Computed values

r2SCAN gives the orthorhombic NbNiSi(001) surface (space group Pnma) (7.0 Å slab) an average nearest-neighbor distance of 2.392 Å, a geometric slab thickness excluding atomic radii of 5.680 Å and a shortest interatomic distance of 2.266 Å.